Computed values

B2GP-PLYP-D3(BJ)//ωB97X-D3(BJ) predicts that the gas-phase ion-pair formation e⁻ + InMe2(OMe) → InMe2⁺ + OCH3⁻ + e⁻ (remark: not checked against measurements) has a thermochemical threshold energy at 0 K of 7.68 eV.
PBE0-D3(BJ)//ωB97X-D3(BJ) predicts that the gas-phase dissociative ionization e⁻ + PdCpF → PdCp⁺ + F + 2 e⁻ (remark: not checked against measurements; a ground state's spin is unsure) has a thermochemical threshold energy at 0 K of 10.55 eV.
CCSD(T)//ωB97X-D3(BJ) predicts that the I-loss channel forming CFCl⁻ in DEA to gaseous CFClI (remark: not checked against measurements) has a thermochemical threshold energy at 0 K of 0.15 eV.
PBE0-D3(BJ)//ωB97X-D3(BJ) gives the gas-phase dissociative ionization e⁻ + Zr(NMe2)(OH)2 → Zr(NMe2)(OH)⁺ + OH + 2 e⁻ (remark: not checked against measurements) a thermochemical threshold energy at 0 K of 11.20 eV.
ωB97M-V//ωB97X-D3(BJ) predicts that the gas-phase dissociative ionization e⁻ + AlH2(NMe3) → AlH2⁺ + NMe3 + 2 e⁻ (remark: not checked against measurements) has a thermochemical threshold energy at 0 K of 8.10 eV.
ωB97M-V//ωB97X-D3(BJ) gives the gas-phase dissociative ionization e⁻ + GeH3(NEtMe) → GeH2(NEtMe)⁺ + H + 2 e⁻ (remark: not checked against measurements) a thermochemical threshold energy at 0 K of 9.70 eV.
ωB97M-V//ωB97X-D3(BJ) predicts that the gas-phase dissociative electron attachment e⁻ + RuMe → Ru + CH3⁻ (remark: not checked against measurements; an atom's spin-orbit lowering may be too small) has a thermochemical threshold energy at 0 K of 2.29 eV.
ωB97M-V//ωB97X-D3(BJ) predicts that the gas-phase electron-impact dissociative ionization AsH2(SiH3) + e⁻ → AsH(SiH3)⁺ (rearranged) + H + 2e⁻ (remark: not checked against measurements) has a thermochemical threshold energy at 0 K of 11.11 eV.